compound & symmetry & case & functional & remark & result \\
\hline
PtAl & P213 & free-standing 1.13 nm thick (111) film, 16 atomic layers, unlike faces with the top one Pt-terminated and cut 0.87 Å above the next Al layer & PBEsol on rescaled r²SCAN geometries & - & density of states at the Fermi level 0.262 states/(eV atom) \\
rhodium silicide & Pnma, No. 62 & randomly distributed Si_Rh substitutional defects, concentration 6% on the rhodium sublattice, 3.0 per 100 sites overall & DFT-PBEsol & a cell changed shape, which a film might not allow & density of states at the Fermi level 0.25 states/(eV atom) \\
molybdenum & Im-3m, No. 229 & freestanding [111]-oriented nanowire, 0.6 nm in diameter,, 5 atoms per period & DFT-r2SCAN & another spin state competes & density of states at the Fermi level 0.767 states/(eV atom) \\
platinum silicide & Pnma, No. 62 & substrate-free layer, 0.6 nm thick, parallel to the (001) plane, atomic layers: 8, termination: Si on Pt (both surfaces), as-cut outer layer spacing: 0.66 Å & RPBE on rescaled r²SCAN geometries & - & density of states at the Fermi level 0.451 states/(eV atom) \\
copper & Fm-3m, No. 225 & substrate-free layer, 1.43 nm thick, parallel to the (100) plane, 8 monolayers & RPBE on rescaled r²SCAN geometries & - & density of states at the Fermi level 0.315 states/(eV atom) \\
NbSi2 & P6222 & free-standing 0.88 nm thick (0001) film, 4 atomic layers & PBEsol + non-self-consistent spin-orbit coupling on rescaled r²SCAN geometries & - & density of states at the Fermi level 0.775 states/(eV atom) \\
platinum & Fm-3m, No. 225 & substrate-free layer, 0.23 nm thick, parallel to the (111) plane, thickness of 1 atomic plane & r²SCAN on rescaled PBEsol geometries & - & density of states at the Fermi level 2.02 states/(eV atom) \\
aluminum & Fm-3m, No. 225 & substrate-free layer, 1.15 nm thick, parallel to the (111) plane, 5 layers of atoms, upper face decorated with ordered oxygen adatoms at an areal density of 7.3 nm⁻² & RPBE on rescaled r²SCAN geometries & - & density of states at the Fermi level (per atom of the conductor) 0.421 states/(eV atom) \\
iridium & Fm-3m, No. 225 & substrate-free layer, 0.68 nm thick, parallel to the (110) plane, 5 layers of atoms, upper face decorated with ordered hydrogen adatoms at an areal density of 9.5 nm⁻² & PBEsol + non-self-consistent spin-orbit coupling on rescaled r²SCAN geometries & functionals differ widely on its moments & density of states at the Fermi level (per atom of the conductor) 1.62 states/(eV atom) \\
titanium aluminide & P4/mmm, No. 123 & substrate-free layer, 3.05 nm thick, parallel to the (001) plane, 15 atomic layers thick, Al-terminated on both sides, indices refer to the four-atom unit cell & RPBE on rescaled r²SCAN geometries & - & density of states at the Fermi level 0.901 states/(eV atom) \\
ruthenium & P6_3/mmc, No. 194 & substrate-free layer, 1.71 nm thick, parallel to the (0001) plane, 8 layers of atoms, upper face decorated with ordered fluorine adatoms at an areal density of 7.9 nm⁻² & DFT-r2SCAN & - & density of states at the Fermi level (per atom of the conductor) 0.897 states/(eV atom) \\
non-crystalline Rh80N20 & - & melted and then quenched & DFT-PBEsol & some light atoms bonded to each other; a learned potential made the glass & density of states at the Fermi level 1.2 states/(eV atom) \\